First-principles data

With HSE06 on r²SCAN geometries (VASP), we obtain for Bi on Si's site at the triple Shockley stacking fault (5,3) on (0001) in SiC (P63mc) (4H polytype, Zhdanov numbers counted towards the Si face, charge +1, relative to its hexagonal site in the bulk on the polar fault's lower-energy side) (remark: not checked against measurements; uncertain by about 0.01 eV from the potential step across the fault) a segregation energy E_seg (negative if favorable) in locally cubic stacking, 0.9 Å from the fault center on the anion-face side of 0.204 eV, a relative energy of the site with local hexagonal stacking 1.6 Å from the fault midplane on the cation-face side of 0.194 eV and a segregation energy E_seg (negative if favorable) in locally cubic stacking, 3.5 Å from the fault center on the anion-face side of 0.127 eV.